DFT results

1. thallium iron plutonium oxide TlFePuO6 [#15]: r2SCAN+U mean net atomic charge of Tl from Bader analysis 1.70 e, mean net atomic charge of Fe from Bader analysis 1.92 e, mean net atomic charge of Pu from Bader analysis 2.68 e, mean net atomic charge of O from Bader analysis -1.05 e
2. sodium calcium lead bromide Na2CaPbBr6 [#146]: r2SCAN shifted to the HSE06 gap+SOC direct absorption onset at α = 1 μm⁻¹ 3.97 eV, computed onset energy in excess of the band gap Eg 0.01 eV, direct absorption onset at α = 10 μm⁻¹ 3.97 eV, α_dir(589 nm) 0.00 per μm, ideal solar cell efficiency for a 0.5 μm thick absorber with direct absorption only 0.0 %
3. CsGaCl4 (caesium tetrachlorogallate) [#62]: r2SCAN+rVV10 electron band mass 0.65 m_e
4. zirconium niobium tin carbide Zr3NbSn2C2 [#156]: r2SCAN N(EF) with SOC 0.48 per eV per atom
5. La2Pd3Ga2 intermetallic [#63]: r2SCAN volume-normalized absorption cross section of a small nanosphere in water (400–700 nm) 17 μm²/μm³, volume-normalized absorption cross section of a small nanosphere in water (700–1350 nm) 5.8 μm²/μm³
6. rubidium sodium scandium fluoride Rb3Na2ScF9 [#164]: r2SCAN saturation magnetisation μ_0M_s 0.048 T, spin polarization at EF -100 %
7. BLiRb2S3 [#5]: r2SCAN+rVV10 B quadrupolar coupling constant CQ (absolute value) 2.29 MHz, highest B NQR frequency 1.15 MHz
8. strontium silver nitride Sr2AgN [#63]: HSE06 computed bandgap energy 0.00 eV
9. Sc8RhGa3 intermetallic [#186]: r2SCAN αs (opaque sample) 45 %, visible light transmittance of a 10 nm film 25 %, spectral extent of optical hyperbolicity 0.00 eV, mean imaginary part of the interband dielectric function from 800 to 2500 nm 38
10. Ag2AuPS4 [#42]: r2SCAN electron band mass 0.25 m_e
11. Cd(VO)2(PO4)2 [P21/c]: r2SCAN+U mean net atomic charge of Cd from Bader analysis 1.45 e, mean net atomic charge of V from Bader analysis 2.21 e, mean net atomic charge of P from Bader analysis 3.89 e, mean net atomic charge of O from Bader analysis -1.36 e
12. BaH3N3NaO6P3 [#12]: r2SCAN mean net atomic charge of Na from Bader analysis 0.90 e, mean net atomic charge of Ba from Bader analysis 1.71 e, mean net atomic charge of P from Bader analysis 3.76 e, mean net atomic charge of O from Bader analysis -1.57 e, mean net atomic charge of N from Bader analysis -1.96 e, mean net atomic charge of H from Bader analysis 0.47 e